With DFT-PBEsol, we obtain for a zirconium atom occupying a hafnium lattice site (Zr_Hf) in C15 HfZn2 (sublattice concentration 1/8) a density of states within about 0.4 eV of the Fermi level of 0.912 states/eV per atom.
Calculations on ordered Ge0.5Sn2.5N4 (space group Pm) with DFT-PBEsol yield a volume of 15.6 Å³/atom.